Simulation summary

Crystal & Symmetry & System & Functional & Remark & E$_{surf}$ [J/m^2] \\
\hline
PtCe & Cmcm & (1 1 0) surface plane, 7.2 Å thick layer & PET-OMat-S (machine-learned potential) & - & 0.7 \\
TaCo2Al5 & I4/mmm & (100) surface, 7.8 Å film & EAM (force field) & - & 1.2 \\
Fe$_2$MoB$_4$ & Immm & (0 0 1) surface plane, 12.5 Å thick layer & GGA-PBEsol & - & 2.7 \\
Zn$_2$Cd$_3$Se$_2$Te$_3$ & Imm2 & (1 0 0) surface plane, 8.7 Å thick layer & MS-B86bl & doubtful: it includes the strain energy of another functional's geometry & 0.1 \\